Computed values

At the r²SCAN ΔSCF on r²SCAN+rVV10 geometries level, a surface Ir atom (bonded to 9 Ir, and to Cl of the adsorbate; 1.2 Å below the adsorbate-free surface's top heavy atom; one of 3 alike) beside reacted GeCl4 (split into ClGe (on Ir) and 3 × Cl (on Ir)) on Ir(111) with a quarter monolayer of O adsorbed at fcc hollows in a (2×2) pattern (at a coverage of 0.98/nm²) (remark: its lab check passed, but had no case like this; other products may be lower) shows a core-level Ir 4f7/2 binding energy (from the Fermi level, calibrated to one measured line) of 60.55 eV, a core-level Ir 4f7/2 binding-energy shift (relative to the substrate's own line) of -0.26 eV, an initial-state part of the Ir 4f7/2 shift (relative to the substrate's own line) of -0.31 eV and a final-state (screening) part of the Ir 4f7/2 shift (relative to the substrate's own line) of 0.05 eV.